Calculated properties

Compound & Space group & measured & Theory & Shear elastic modulus [GPa] & Young's modulus E [GPa] & Poisson coefficient & Theoretical density [g/cm3] & Incompressibility K [GPa] & Universal elastic anisotropy (A$_U$) \\
\hline
Ba2MnZrO6 & Fm-3m & - & r²SCAN+U & 111 & 274 & 0.23 & 6.50 & 170 & 0.00 \\
GaTi$_4$Si$_7$ & I$\bar{4}$m2 & - & r²SCAN & 115 & 269 & 0.17 & 4.41 & 133 & 0.24 \\
Zn$_4$AgTi & P6/mmm & - & r²SCAN & 48.9 & 126 & 0.29 & 7.63 & 101 & 0.69 \\
C8H14O4 & P1 & - & r²SCAN+rVV10 & 5.0 & 13.4 & 0.35 & 1.40 & 11.7 & 4.7 \\
monoclinic BIT & - & Bi4Ti3O12 (orthorhombic, Aea2): density = 7.85 g/cm³ & r²SCAN & 53.5 & 132 & 0.24 & 7.94 & 82.8 & 0.69 \\
Bi$_2$SrS$_4$ & Pnma & - & r²SCAN+rVV10 & 22.1 & 57.4 & 0.30 & 5.86 & 42.7 & 1.0 \\
gold(II) sulfate & Pbca & - & r²SCAN+rVV10 & 11.9 & 30.8 & 0.29 & 5.63 & 24.4 & 0.59 \\
AgCu$_7$ & R$\bar{3}$m & - & r²SCAN & 49.5 & 134 & 0.35 & 9.33 & 150 & 1.7 \\
Mo$_4$W$_3$V$_4$ & I4/mmm & - & r²SCAN & 97.8 & 260 & 0.33 & 11.6 & 256 & 0.58 \\
Ag$_2$BaS$_2$ & P$\bar{3}$m1 & - & r²SCAN & 19.3 & 51.9 & 0.34 & 5.75 & 55.5 & 0.86 \\
C8H16N2O12Se2V2 & P-1 & - & r²SCAN+rVV10 & 11.5 & 30.1 & 0.31 & 2.41 & 23.3 & 3.3 \\
Mo$_4$Lu$_2$O$_{15}$ & P2$_1$/c & - & r²SCAN & 31.7 & 78.8 & 0.24 & 5.00 & 48.1 & 0.60 \\
Ga$_2$AuSc$_5$ & I4/mcm & - & r²SCAN & 37.8 & 98.4 & 0.30 & 5.58 & 82.6 & 0.29 \\
CuPd$_9$Nb$_2$ & P4/mmm & - & r²SCAN & 83.5 & 219 & 0.31 & 11.2 & 196 & 0.42 \\
C9H6FeO8 & P-1 & - & r²SCAN+rVV10 & 6.0 & 15.5 & 0.29 & 1.83 & 11.8 & 2.0 \\
Mn5Si & C2/m & - & r²SCAN & 81.1 & 196 & 0.21 & 6.69 & 113 & 1.2 \\